alpha-copper(II) orthovanadate, Br_{O} (site 2 of 4), substituted fraction x = 1/16 / r²SCAN / mean distance from the doped site to its 3 nearest neighbours: 2.558 Å / change in volume per atom: 22.27 %
AcPtI, Br_{I} in a sheet, Br doping level: 5.56% / HSE06 / mean distance from the doped site to its 3 nearest neighbours: 3.224 Å
cubic WSTe (space group F4̄3m), Cl_{S}, substituted fraction x = 1/16 / r²SCAN / mean distance from the doped site to its 3 nearest neighbours: 2.426 Å
cubic Pd₃Bi₂S₂ (space group I2₁3), W_{Bi}, substituted fraction x = 1/8 / r²SCAN / mean distance from the doped site to its 3 nearest neighbours: 2.343 Å / change in volume per atom: -2.462 %
triclinic Cu₂C₃S₃ (space group P1̄), Pt_{Cu} (site 3 of 3), substituted fraction x = 1/8 / PBEsol (remark: doubtful: the cells may differ in a second way, such as a distortion that only some of them made, so their differences needn't come from the stated change) / mean distance from the doped site to its 3 nearest neighbours: 2.395 Å
monoclinic Ge₈S₃SeTe₄ (space group Cm), Sb_{Ge} (site 6 of 8), Sb doping level: 4.17% / PBEsol (remark: doubtful: the k-mesh, or the interpolation on it, may be too coarse) / mean distance from the doped site to its 3 nearest neighbours: 2.641 Å / change in volume per atom: 1.121 %
trigonal RbGaBiH (space group P3m1), Te_{Bi}, Te doping level: 25% / r²SCAN (remark: doubtful: the k-mesh, or the interpolation on it, may be too coarse) / mean distance from the doped site to its 3 nearest neighbours: 2.830 Å
ZrVS2Se2 (space group P-3m1), P substituting for S, 1 in 8 / r²SCAN+D3(BJ) / mean distance from the doped site to its 3 nearest neighbours: 2.566 Å
SnMoSe₄, Br_{Se} (next to 2 Mo and 1 Sn) in a sheet, substituted fraction x = 1/24 / r²SCAN (remark: doubtful: the result may have an error that comes from the set-up or the analysis) / mean distance from the doped site to its 3 nearest neighbours: 2.859 Å
SnGeSe₂, As_{Se} (next to 2 Ge and 1 Sn) in a sheet, substituted fraction x = 1/16 / PBEsol (remark: doubtful: the result may have an error that comes from the set-up or the analysis) / mean distance from the doped site to its 3 nearest neighbours: 2.632 Å
monoclinic SrHOI (space group C2/m), La_{Sr}, substituted fraction x = 1/8 / r²SCAN (remark: doubtful) / mean distance from the doped site to its 3 nearest neighbours: 2.488 Å
Ge2As2Te5 (space group P-3m1), Cl substituting for Te (next to 3 As), 20% Cl / r²SCAN+rVV10 (remark: doubtful: two programs disagree under rev-vdW-DF2) / mean distance from the doped site to its 3 nearest neighbours: 2.860 Å